SiGe (F-43m) with O replacing 1.56% of the Ge atoms (3.7×10²⁰ cm⁻³), ordered alloy, periodic array of neutral dopants, at the undoped r2SCAN lattice, site symmetry mm2, no spin-orbit coupling
functional: DFT (r2SCAN)
remark: not checked against measurements; other states lie between the host-like edges
theoretical change in the band gap on doping (between the host-like band edges): 0.026 eV

BP (F-43m) with Te replacing 1.56% of the P atoms (6.7×10²⁰ cm⁻³), non-SOC calculation, ordered array of neutral impurities, host at its undoped r2SCAN lattice constants
functional: HSE06 on r²SCAN geometries
remark: this method missed its lab check
theoretical change in the band gap on doping (between the host-like band edges): -0.054 eV